DFT results

[PBEsol on HSE06 geometries] monoclinic hafnium dioxide [#14], indium-nitrogen pair (In_Hf–N_O), charge +3, spin 1/2, on the O site with 3 Hf at a mean 2.08 Å, about C1 symmetry, nucleus: Hf with 7 O at 2.02 to 2.24 Å and 1 N at 2.58 Å, 2.58 Å from the atom with the most spin (remark: the isotropic part lacks core polarization): isotropic hyperfine coupling constant of ¹⁷⁷Hf = 19.8 MHz, ¹⁷⁷Hf dipolar HFC A_dip (A∥ = A_iso + 2A_dip) = 1.22 MHz